First-principles data

- NaMoTl2F6 in Fm-3m, +2% biaxial strain in the (111) plane: PBEsol+SOC magnetic moment 0.3 μB/atom
- γ′-Ni3Al in Pm-3m, +3.6% biaxial strain in the (110) plane, other dimensions held: HISS (remark: without LO-TO splitting) highest zone-center phonon 308 cm-1
- CaPdRuGe2 in I-4m2: r²SCAN density of states within about 0.2 eV of the Fermi level 0.320 states/eV per atom
- MgCu2GeTe4 in I-42m, P = 6 GPa: r²SCAN volume 26 Å³/atom
- HgSiSbH in P3m1: rev-vdW-DF2 lowest optical phonon at the zone centre (negative if imaginary) 21.98 cm⁻¹
- Sr2NiCuSb2 in P-6m2, +2.4% biaxial strain in the (0001) plane: r²SCAN lowest optical phonon at the zone centre (negative if imaginary) 61.35 cm⁻¹
- Ga2AlAsS3 in Cm: PBE0-1/3 bulk modulus 46 GPa
- Ba2SrNSb in P4/mmm: r²SCAN density 5.216 g/cm³, mean distance to the nearest neighbour 2.909 Å, lattice constant a 5.497 Å, lattice constant c 5.247 Å, mean distance from the Sb site to its 12 nearest neighbours 3.829 Å
- CdHg2Zn2S5 in R3m: r²SCAN volume 23 Å³/atom
- NbP in I41md: r²SCAN elastic Debye temperature 556.9 K
- GaAl2B2N5 in Imm2: PET-OMat-S (machine-learned potential) bulk modulus 234 GPa
- AuSiAs in R3m, [11-20] axis strained uniaxially by +1.5%: GGA-PBEsol lowest optical phonon at the zone centre (negative if imaginary) 77.73 cm⁻¹